CaF2 (space group P42/mnm), at 2.5 GPa / DFT (LDA) (remark: doubtful: it includes the strain energy of another functional's geometry) / enthalpy relative to the fluorite structure: 138.8 meV/atom